Simulation summary

* amorphous SiO$_2$ with 4.1 OH per 100 Å² of surface, reaction O-[C3H9Si]* + Ru(dmpd)2 → O-Ru(dmpd)* + [C3H9Si]dmpd (Ru(dmpd)2 = bis(2,4-dimethylpentadienyl)ruthenium) at a full inhibitor layer of (dimethylamino)trimethylsilane (bound by SiMe3(NMe2) + H* → SiC3H9* + C2H7N; 2.8 per nm²), less one molecule per cell,, 1.45 nm² of surface per supercell: ωB97M-V//r2SCAN+rVV10 (remark: not checked against measurements; from a constrained structure, not a true saddle; one patch of a glass that a learned potential made; the slab has a lower form) transition-state energy relative to the separated reactants 1.94 eV, activation energy from the adsorbed state 2.79 eV
* amorphous Si$_3$N$_4$ with 4.3 NH$_2$ and 4.3 NH per 100 Å² of surface, reaction N-H* + HfCl4 → N-HfCl3* + HCl at a full inhibitor layer of dichlorodimethylsilane (bound by SiMe2Cl2 + H* → SiC2H6Cl* + HCl; 2.6 per nm²), less one molecule per cell,, 1.16 nm² of surface per supercell: HSE06-D3(BJ)//r2SCAN+rVV10 (remark: not checked against measurements; from a constrained structure, not a true saddle; its edge-sharing tetrahedra may be unusually reactive; one patch of a glass that a learned potential made; the products lie above the transition state; the slab has a lower form) transition-state energy relative to the separated reactants -0.76 eV, inhibitor-induced shift in transition-state energy (inhibited minus uninhibited surface, each at its best site) 0.74 eV
* clean Ru(0001), reaction HfCp(OMe)3 → C8H13HfO3* + H* (by C-H scission; HfCp(OMe)3 = (cyclopentadienyl)trimethoxohafnium) at a full inhibitor layer of (dimethylamino)trimethylsilane (bound by SiMe3(NMe2) → SiC5H14N* + ½ H2; 1.9 per nm²), 1.57 nm² of surface per supercell: r2SCAN+rVV10 (remark: not checked against measurements; the inhibitors move aside, over an unknown barrier) transition-state energy relative to the separated reactants 0.47 eV, activation energy from the adsorbed state 0.87 eV, inhibitor-induced shift in transition-state energy (inhibited minus uninhibited surface, each at its best site) 2.95 eV, E(adsorbed products) − E(separated reactants) -0.46 eV
* clean W(110), reaction MoF6 → MoF6* (between the inhibitors) at a full inhibitor layer of pyridine (bound by pyridine → C5H4N* + ½ H2; 4.7 per nm²), less one molecule per cell,, 1.48 nm² of surface per supercell: r2SCAN+rVV10 (remark: not checked against measurements; the inhibitors move aside, over an unknown barrier; the top may be a constrained point on the way into the layer) transition-state energy relative to the separated reactants -2.36 eV